Calculated properties

Crystal, Case, Theory, Remark, Result
"one Ta atom in Cu(111) (substitutional site, top surface layer)", -, BEEF-vdW on rescaled rev-vdW-DF2 geometries, the same calculation in rev-vdW-DF2 missed its lab check on pure metals, "ΔE_sub (Ta from Ta(s), Cu to Cu(s)) 1.85 eV; E_segr from a like site at 4.1 Å depth to this site (negative if exothermic) 0.59 eV"
β-Si₃N₄(0001) with a mixed termination of 6.0 NH and 6.0 F per nm², "etch step (*N)2(*NH)SiF + HF(g) + H2O(g) → (*N)2SiF2···*NH2 + H2O(g) (HF adding across the Si-N back bond (to *NH), with H2O as the proton's relay), 1.50 nm² surface cell", r2SCAN+rVV10, -, Si–F distance of the newly created bond at the product geometry 1.66 Å; N–H distance of the newly created bond at the product geometry 1.02 Å